DFT results

We ran HSE06 hybrid DFT on the point defect Mg(Zn)⁰ (site 2 of 3) in Zn3HgMgTe5 [#8] (30-atom cell) and found that its computed maximum gap around the Fermi energy is 1.413 eV and its computed electronic gap between occupied and empty levels is 1.413 eV.
We ran rVV10 on calcium diiodide (CaI2) [#166] and found that its computed maximum gap around the Fermi energy is 3.184 eV and its computed electronic gap between occupied and empty levels is 3.184 eV. In experiments on CaI2 (P-3m1), the band gap is 6.0 eV.
When the point defect H(i)⁰ in CoHgC4N4S4 [#5] (28-atom cell) is calculated with HSE06 hybrid DFT, the computed maximum gap around the Fermi energy is 1.800 eV, the computed electronic gap between occupied and empty levels is 1.800 eV, the total spin magnetic moment of the cell is 5 μB and the largest atomic spin magnetic moment is 2.657 μB.
When Zn4CdS2Te3 [#8] is calculated with DFT (PBEsol), the computed maximum gap around the Fermi energy is 0.398 eV and the computed electronic gap between occupied and empty levels is 0.398 eV.
We ran HSE06 hybrid DFT on the point defect Al(Mg) (site 1 of 3) in Zn3Mg5O8 [#166] (20% Al) and found that its computed maximum gap around the Fermi energy is 2.801 eV and its computed electronic gap between occupied and empty levels is 0.000 eV.
We ran HSE06 hybrid DFT on the point defect Cd(Ag) in AgIBr2 [#12] (1 in 8) (remark: doubtful) and found that its computed maximum gap around the Fermi energy is 0.768 eV.
When the point defect Tl(Hg) in HgMg3Se4 [#215] (1 in 4) is calculated with HSE06 hybrid DFT, the computed maximum gap around the Fermi energy is 1.201 eV, the computed electronic gap between occupied and empty levels is 0.167 eV, the total spin magnetic moment of the cell is 1 μB and the largest atomic spin magnetic moment is 0.206 μB.
We ran r2SCAN+SOC on a freestanding sheet of MoWZrS6 and found that its computed maximum gap around the Fermi energy is 0.867 eV and its computed electronic gap between occupied and empty levels is 0.371 eV.
When the point defect Ti(Cd) in cadmium silicon diphosphide chalcopyrite (1 in 10) is calculated with r2SCAN meta-GGA, the computed maximum gap around the Fermi energy is 0.649 eV and the computed electronic gap between occupied and empty levels is 0.649 eV. When undoped CdSiP2 (chalcopyrite, I-42d) is measured, the band gap is 2.2 eV (298 K).
When Bi substituting for Ca in orthorhombic CaTiO3 [Pnma] (25% Bi) is calculated with r2SCAN meta-GGA (remark: doubtful), the computed maximum gap around the Fermi energy is 2.661 eV. Experimentally, undoped CaTiO3 (orthorhombic, Pnma) has a band gap of 3.6 eV.
We ran PBEsol0 on Cu3V2O8 [P21/c] (remark: not the ground state; doubtful) and found that its computed maximum gap around the Fermi energy is 3.219 eV. Experiment gives Cu3V2O8 (phase not stated) a band gap of 2.0 eV (indirect).
We ran HSE06 hybrid DFT on the point defect S(As) (site 1 of 4) in Al4CdAs4Se [#160] (1 in 16) and found that its computed maximum gap around the Fermi energy is 1.916 eV and its computed electronic gap between occupied and empty levels is 0.000 eV.
We ran r2SCAN+rVV10 on ZnSn3Cd2O6 [#8] and found that its computed maximum gap around the Fermi energy is 0.578 eV and its computed electronic gap between occupied and empty levels is 0.036 eV.
When TiAl2MgO6 [#146] is calculated with RS-DDH, the computed maximum gap around the Fermi energy is 6.165 eV and the computed electronic gap between occupied and empty levels is 6.165 eV.
We ran r2SCAN meta-GGA on the point defect V(Ba)⁰ (12-fold site) in Ta2Ba2O7 [#63] (44-atom cell) and found that its computed maximum gap around the Fermi energy is 3.321 eV and its computed electronic gap between occupied and empty levels is 0.000 eV.
When the point defect V(Ga)⁰ (site 3 of 3) in Al3Ga3P4As2 [#8] (36-atom cell) is calculated with HSE06 hybrid DFT (remark: doubtful: the moment doesn't fit the electron count, so bands are partly filled on this k-mesh), the computed maximum gap around the Fermi energy is 1.409 eV, the computed electronic gap between occupied and empty levels is 0.000 eV, the total spin magnetic moment of the cell is 1.499 μB and the largest atomic spin magnetic moment is 0.306 μB.